Task: estimate the Boltzmann equation in the hybrid HSE06 result for zinc-blende CdSe (space group F-43m) (temperature: 300).
Answer: average κ<sub>L</sub> at 300 K (HSE06, BTE) 10.19 W/mK, lattice thermal conductivity along the least conductive direction at 300 K (BTE, HSE06) 10.19 W/mK, lattice thermal conductivity anisotropy ratio κ<sub>max</sub>/κ<sub>min</sub> at 300 K (BTE, HSE06) 1.00, HSE06-BTE average phonon linewidth normalized by frequency at 300 K 2.85 % and coherence fraction κ<sub>C</sub>/κ<sub>L</sub> at 300 K (HSE06, BTE) 1.45 %
Experimentally, CdSe (hexagonal, P63mc) has a thermal conductivity of 0.09 W/(cm K).

Q: What does Boltzmann equation in the hybrid HSE06 give for monoclinic manganese vanadium fluoride MnV<sub>2</sub>F<sub>6</sub> (space group C2/m) (temperature: 300) (remark: without scattering by spins)?
A: The average κ<sub>L</sub> at 300 K (HSE06, BTE) is 9.10 W/mK, the lattice thermal conductivity along the least conductive direction at 300 K (BTE, HSE06) is 4.41 W/mK and the lattice thermal conductivity anisotropy ratio κ<sub>max</sub>/κ<sub>min</sub> at 300 K (BTE, HSE06) is 3.51.

Q: What does Boltzmann equation in the hybrid HSE06 give for trigonal zinc beryllium oxide ZnBe<sub>5</sub>O<sub>6</sub> (space group P31m) (temperature: 300)?
A: The average κ<sub>L</sub> at 300 K (HSE06, BTE) is 44.04 W/mK, the lattice thermal conductivity along the least conductive direction at 300 K (BTE, HSE06) is 42.56 W/mK, the lattice thermal conductivity anisotropy ratio κ<sub>max</sub>/κ<sub>min</sub> at 300 K (BTE, HSE06) is 1.10, the HSE06-BTE average phonon linewidth normalized by frequency at 300 K is 0.49 % and the coherence fraction κ<sub>C</sub>/κ<sub>L</sub> at 300 K (HSE06, BTE) is 1.43 %.

Task: estimate the Boltzmann equation in the hybrid HSE06 result for Mg2BN2Cl (space group P-6m2) (temperature: 300).
Answer: average κ<sub>L</sub> at 300 K (HSE06, BTE) 9.55 W/mK, lattice thermal conductivity along the least conductive direction at 300 K (BTE, HSE06) 5.47 W/mK, lattice thermal conductivity anisotropy ratio κ<sub>max</sub>/κ<sub>min</sub> at 300 K (BTE, HSE06) 2.12, HSE06-BTE average phonon linewidth normalized by frequency at 300 K 1.40 % and coherence fraction κ<sub>C</sub>/κ<sub>L</sub> at 300 K (HSE06, BTE) 2.36 %

Task: estimate the Boltzmann equation in the hybrid HSE06 result for cubic magnesium manganese oxide Mg<sub>3</sub>MnO<sub>4</sub> (space group Pm-3m) (temperature: 300, grain: 20) (remark: without scattering by spins).
Answer: average κ<sub>L</sub> at 300 K (HSE06, BTE) 23.87 W/mK, lattice thermal conductivity along the least conductive direction at 300 K (BTE, HSE06) 23.87 W/mK, lattice thermal conductivity anisotropy ratio κ<sub>max</sub>/κ<sub>min</sub> at 300 K (BTE, HSE06) 1.00 and directionally averaged HSE06 κ<sub>L</sub> at 300 K with 20 nm grains 7.5 W/mK

Q: What does Boltzmann equation in the hybrid HSE06 give for trigonal potassium magnesium aluminum phosphide KMgAlP<sub>2</sub> (space group P3m1) (temperature: 300)?
A: The average κ<sub>L</sub> at 300 K (HSE06, BTE) is 5.79 W/mK, the lattice thermal conductivity along the least conductive direction at 300 K (BTE, HSE06) is 2.28 W/mK, the lattice thermal conductivity anisotropy ratio κ<sub>max</sub>/κ<sub>min</sub> at 300 K (BTE, HSE06) is 3.30, the HSE06-BTE average phonon linewidth normalized by frequency at 300 K is 1.24 % and the coherence fraction κ<sub>C</sub>/κ<sub>L</sub> at 300 K (HSE06, BTE) is 1.63 %.

Task: estimate the Boltzmann equation in the hybrid HSE06 result for cubic lithium tantalum telluride Li<sub>3</sub>TaTe<sub>4</sub> (space group P-43m) (temperature: 300).
Answer: average κ<sub>L</sub> at 300 K (HSE06, BTE) 1.15 W/mK, lattice thermal conductivity along the least conductive direction at 300 K (BTE, HSE06) 1.15 W/mK, lattice thermal conductivity anisotropy ratio κ<sub>max</sub>/κ<sub>min</sub> at 300 K (BTE, HSE06) 1.00, mode-averaged phonon linewidth normalized by frequency at 300 K with the HSE06 hybrid functional 4.4 % and coherence fraction κ<sub>C</sub>/κ<sub>L</sub> at 300 K (HSE06, BTE) 6.62 %

Task: estimate the Boltzmann equation in the hybrid HSE06 result for Pb4Sn2Sb2O13 (space group C2221) (temperature: 300).
Answer: average κ<sub>L</sub> at 300 K (HSE06, BTE) 1.05 W/mK, lattice thermal conductivity along the least conductive direction at 300 K (BTE, HSE06) 1.01 W/mK, lattice thermal conductivity anisotropy ratio κ<sub>max</sub>/κ<sub>min</sub> at 300 K (BTE, HSE06) 1.06, HSE06-BTE average phonon linewidth normalized by frequency at 300 K 6.50 % and coherence fraction κ<sub>C</sub>/κ<sub>L</sub> at 300 K (HSE06, BTE) 62.00 %

Q: What does Boltzmann equation in the hybrid HSE06 give for cubic barium stannate (space group Pm-3m) (temperature: 300, grain: 20)?
A: The average κ<sub>L</sub> at 300 K (HSE06, BTE) is 7.97 W/mK, the lattice thermal conductivity along the least conductive direction at 300 K (BTE, HSE06) is 7.97 W/mK, the lattice thermal conductivity anisotropy ratio κ<sub>max</sub>/κ<sub>min</sub> at 300 K (BTE, HSE06) is 1.00, the HSE06-BTE average phonon linewidth normalized by frequency at 300 K is 2.39 %, the coherence fraction κ<sub>C</sub>/κ<sub>L</sub> at 300 K (HSE06, BTE) is 3.66 % and the directionally averaged HSE06 κ<sub>L</sub> at 300 K with 20 nm grains is 4.3 W/mK.
Experimentally, it has a thermal conductivity of 9.7 W/(m K) (cubic, ceramic, 298 K, about 95% dense, laser flash).